| crystal | system | functional | remark | result |
|---|---|---|---|---|
| bare W(110) slab | tricarbonyl(cycloheptatriene)molybdenum adsorbed on a full inhibitor layer of acetylacetone (enol) (bound by Hacac → C5H7O2* + ½ H2; 2.7 per nm²), simulation cell cross-section 1.48 nm² | transition-state theory on r2SCAN+rVV10 | not checked against measurements; with estimated vibrations | Arrhenius parameter Ea of molecular desorption at 250 °C 0.55 eV; log10 of the attempt frequency for molecular desorption in s⁻¹ at 250 °C 17.9; base-10 logarithm of the rate constant for desorption of the intact molecule in s⁻¹ at 150 °C 11.4; base-10 logarithm of the rate constant for desorption of the intact molecule in s⁻¹ at 250 °C 12.7 |
| amorphous SiO2 with 4.1 OH per nm² | ethanol adsorbed, 1.45 nm² cell | transition-state theory on r2SCAN+rVV10 | not checked against measurements; one patch of a glass that a learned potential made; the slab has a lower form | Arrhenius parameter Ea of molecular desorption at 250 °C 0.90 eV; log10 of the attempt frequency for molecular desorption in s⁻¹ at 250 °C 17.0; base-10 logarithm of the rate constant for desorption of the intact molecule in s⁻¹ at 150 °C 6.3; base-10 logarithm of the rate constant for desorption of the intact molecule in s⁻¹ at 250 °C 8.3; base-10 logarithm of the rate constant for desorption of the intact molecule in s⁻¹ at 350 °C 9.7; base-10 logarithm of the rate constant for desorption of the intact molecule in s⁻¹ at 450 °C 10.7 |
| non-crystalline Al2O3 with 7.2 surface OH groups per square nanometer | MoOCl4 adsorbed on a full inhibitor layer of (dimethylamino)trimethylsilane (bound by SiMe3(NMe2) + H* → SiC3H9* + C2H7N; 2.7 per nm²), simulation cell cross-section 1.11 nm² | transition-state theory on r2SCAN+rVV10 | not checked against measurements; one patch of a glass that a learned potential made; the slab has a lower form; with estimated vibrations | Arrhenius parameter Ea of molecular desorption at 400 °C 0.58 eV; log10 of the attempt frequency for molecular desorption in s⁻¹ at 400 °C 16.6; base-10 logarithm of the rate constant for desorption of the intact molecule in s⁻¹ at 250 °C 11.0; base-10 logarithm of the rate constant for desorption of the intact molecule in s⁻¹ at 400 °C 12.3; base-10 logarithm of the rate constant for desorption of the intact molecule in s⁻¹ at 550 °C 13.0 |
| amorphous HfO2 with 6.7 OH per nm² | dichlorobis(cyclopentadienyl)hafnium adsorbed on a full inhibitor layer of acetylacetone (enol) (bound by Hacac + OH* → C5H7O2* + H2O; 3.3 per nm²), 1.19 nm² cell | transition-state theory on rev-vdW-DF2//r2SCAN+rVV10 | not checked against measurements; one patch of a glass that a learned potential made; with estimated vibrations | Arrhenius parameter Ea of molecular desorption at 250 °C 0.51 eV; base-10 logarithm of the rate constant for desorption of the intact molecule in s⁻¹ at 150 °C 11.6; base-10 logarithm of the rate constant for desorption of the intact molecule in s⁻¹ at 250 °C 12.7 |
| amorphous Si3N4 with 4.3×10¹⁴ cm⁻² NH2 and 4.3×10¹⁴ cm⁻² NH | (cyclopentadienyl)tris(dimethylamido)hafnium adsorbed on a full inhibitor layer of hexafluoroacetylacetone (enol) (bound by Hhfac + NH2* → C5HO2F6* + NH3; 1.7 per nm²), less one molecule per cell,, simulation cell cross-section 1.16 nm² | transition-state theory on HSE06-D3(BJ)//r2SCAN+rVV10 | not checked against measurements; one patch of a glass that a learned potential made; the slab has a lower form; with estimated vibrations | Arrhenius parameter Ea of molecular desorption at 250 °C 1.03 eV; base-10 logarithm of the rate constant for desorption of the intact molecule in s⁻¹ at 150 °C 6.8; base-10 logarithm of the rate constant for desorption of the intact molecule in s⁻¹ at 250 °C 9.2; base-10 logarithm of the rate constant for desorption of the intact molecule in s⁻¹ at 350 °C 10.8 |
| bare Mo(110) | 1-hexyne adsorbed, 1.12 nm² cell | transition-state theory on optB88-vdW//r2SCAN+rVV10 | not checked against measurements | Arrhenius parameter Ea of molecular desorption at 250 °C 4.12 eV; base-10 logarithm of the rate constant for desorption of the intact molecule in s⁻¹ at 150 °C -29.9; base-10 logarithm of the rate constant for desorption of the intact molecule in s⁻¹ at 250 °C -20.5; base-10 logarithm of the rate constant for desorption of the intact molecule in s⁻¹ at 350 °C -14.2; base-10 logarithm of the rate constant for desorption of the intact molecule in s⁻¹ at 450 °C -9.6 |
| pristine (100) surface of TiN | isopropoxodimethylaluminium adsorbed, simulation cell cross-section 1.16 nm² | transition-state theory on r2SCAN+rVV10 | not checked against measurements | Arrhenius parameter Ea of molecular desorption at 250 °C 2.81 eV; log10 of the attempt frequency for molecular desorption in s⁻¹ at 250 °C 20.4; base-10 logarithm of the rate constant for desorption of the intact molecule in s⁻¹ at 150 °C -13.1; base-10 logarithm of the rate constant for desorption of the intact molecule in s⁻¹ at 250 °C -6.7; base-10 logarithm of the rate constant for desorption of the intact molecule in s⁻¹ at 350 °C -2.3; base-10 logarithm of the rate constant for desorption of the intact molecule in s⁻¹ at 450 °C 0.8 |
| model native oxide of W: a-WO3, 4.1 OH nm⁻² | MoF6 adsorbed, simulation cell cross-section 1.46 nm² | transition-state theory on HSE06-D3(BJ)//r2SCAN+rVV10 | not checked against measurements; one patch of a glass that a learned potential made | Arrhenius parameter Ea of molecular desorption at 250 °C 0.33 eV; base-10 logarithm of the rate constant for desorption of the intact molecule in s⁻¹ at 150 °C 11.3; base-10 logarithm of the rate constant for desorption of the intact molecule in s⁻¹ at 250 °C 12.1; base-10 logarithm of the rate constant for desorption of the intact molecule in s⁻¹ at 350 °C 12.6; base-10 logarithm of the rate constant for desorption of the intact molecule in s⁻¹ at 450 °C 12.9 |
| bare Ru(0001) slab | RuO4 adsorbed on a full inhibitor layer of benzotriazole (bound by benzotriazole → C6H5N3*; 1.9 per nm²), simulation cell cross-section 1.57 nm² | transition-state theory on rev-vdW-DF2//r2SCAN+rVV10 | not checked against measurements; with estimated vibrations | Arrhenius parameter Ea of molecular desorption at 250 °C 3.27 eV; base-10 logarithm of the rate constant for desorption of the intact molecule in s⁻¹ at 150 °C -21.2; base-10 logarithm of the rate constant for desorption of the intact molecule in s⁻¹ at 250 °C -13.7; base-10 logarithm of the rate constant for desorption of the intact molecule in s⁻¹ at 350 °C -8.7 |
| bare Cu(111) | HfCl4 adsorbed on a full inhibitor layer of acetylacetone (enol) (bound by Hacac → C5H7O2* + ½ H2; 2.7 per nm²), 1.48 nm² cell | transition-state theory on rev-vdW-DF2//r2SCAN+rVV10 | not checked against measurements; the inhibitors move aside, over an unknown barrier; with estimated vibrations | Arrhenius parameter Ea of molecular desorption at 250 °C 1.67 eV; base-10 logarithm of the rate constant for desorption of the intact molecule in s⁻¹ at 150 °C -3.1; base-10 logarithm of the rate constant for desorption of the intact molecule in s⁻¹ at 250 °C 0.7; base-10 logarithm of the rate constant for desorption of the intact molecule in s⁻¹ at 350 °C 3.3 |